α-cristobalite SiO2(101) with 4.9 single silanols per nm², band of the bend of OH bonded to Si (mixed with the Si-O stretch of OH bonded to Si; the higher in wavenumber of 2 such; one mode per cell) at the reacting site before the step O-HfCl3* + tBuOH → O-HfCl2(OtBu)* + HCl (earlier: HfCl4 binds at O-H and loses Cl as HCl), 1.6 nm² cell by rev-vdW-DF2 (remark: such values missed their lab check in r2SCAN+rVV10) => harmonic wavenumber 895 cm-1
(0001) surface of β-Si3N4 bearing 6.0 NH2 and 6.0 NH per square nanometer, band of the bend of NH bonded to two Si (the lower in wavenumber of 2 such; one mode per cell) at the reacting site before the step N-H* + Ru(EtCp)(dmpd) → N-Ru(EtCp)* + Hdmpd (dmpd = 2,4-dimethylpentadienyl), 1.5 nm² cell by r2SCAN+rVV10 (remark: such values missed their lab check in r2SCAN+rVV10; less sure, as it couples to atoms that were held) => harmonic wavenumber 772 cm-1